Calculated properties

At the r²SCAN+rVV10 level, the reaction Hf(NMe2)4 → HfC8H24N4(H)* (in which the surface's O-H bond parts, with what it took from the surface in brackets; Hf(NMe2)4 = tetrakis(dimethylamido)hafnium) at a full inhibitor layer of isopropanol (bound by iPrOH + OH* → C3H7O* + H2O; 5.0 per nm²), less one molecule per cell, on amorphous HfO2 with 6.7 OH per nm² (1.19 nm² cell) (remark: one patch of a glass that a learned potential made) shows a Bader net atomic charge of the reacting O at the saddle point of -1.34 e, a Bader net atomic charge of the reacting H at the saddle point of 0.55 e and a Bader net atomic charge of the reacting N at the saddle point of -1.23 e.

According to r²SCAN+rVV10, the reaction Ru(dmbd)(CO)3 → Ru(dmbd)(CO)2* + CO (Ru(dmbd)(CO)3 = tricarbonyl(2,3-dimethylbutadiene)ruthenium) on hydroxylated wurtzite ZnO(0001), with 5.6 bridging OH per nm² (1.08 nm² cell) (remark: the polar slab has an unscreened field) has a Bader net atomic charge of the reacting O at the saddle point of -1.22 e, a Bader net atomic charge of the reacting Ru at the saddle point of 0.91 e and a Bader net atomic charge of the reacting C at the saddle point of 0.95 e.

According to r²SCAN+rVV10, the reaction O-H* + InCp → O-In* + CpH (InCp = (cyclopentadienyl)indium) at a full inhibitor layer of (dimethylamino)trimethylsilane (bound by SiMe3(NMe2) + H* → SiC3H9* + C2H7N; 2.7 per nm²), less one molecule per cell, on amorphous Al2O3 with 7.2 OH per nm² (1.11 nm² cell) (remark: one patch of a glass that a learned potential made; the slab has a lower form) has a Bader net atomic charge of the reacting O at the saddle point of -1.56 e, a Bader net atomic charge of the reacting H at the saddle point of 0.41 e, a Bader net atomic charge of the reacting In at the saddle point of 0.78 e and a Bader net atomic charge of the reacting C at the saddle point of -0.25 e.

According to r²SCAN+rVV10, the reaction MoH(C5H5)2* + H2 → MoH2(C5H5)2* + H* (with that H on an atom that held the fragment, and then MoC10H12 leaves to the gas) on β-Si3N4(0001) with 6.0 OH and 6.0 NH per nm², carrying the product of O-H* + MoCp2H2 → O-MoH(C5H5)2* + H2 (1.50 nm² cell) (remark: the slab has a lower form) has a Bader net atomic charge of the reacting O at the saddle point of -1.56 e and a Bader net atomic charge of the reacting Mo at the saddle point of 1.47 e.

According to r²SCAN+rVV10, the reaction O-[C5H10F3Si]* + MoCl5 → O-MoCl4* + [C5H10F3Si]Cl at a full inhibitor layer of (dimethylamino)dimethyl(3,3,3-trifluoropropyl)silane (bound by SiMe2(C2H4CF3)(NMe2) + H* → SiC5H10F3* + C2H7N; 2.1 per nm²) on amorphous SiO2 with 4.1 OH per 100 Å² of surface (1.45 nm² cell) (remark: one patch of a glass that a learned potential made; the slab has a lower form) has a Bader net atomic charge of the reacting O at the saddle point of -1.56 e, a Bader net atomic charge of the reacting Si at the saddle point of 2.90 e, a Bader net atomic charge of the reacting Mo at the saddle point of 2.17 e and a Bader net atomic charge of the reacting Cl at the saddle point of -0.55 e.